DFT results

Sr4Ir2CoPt (space group Pm)
functional: vdW-DF2
remark: doubtful: it includes the strain energy of another functional's geometry
energy of mixing from Sr2IrPt and Sr2IrCo in the R3m structure: 0.120 meV/atom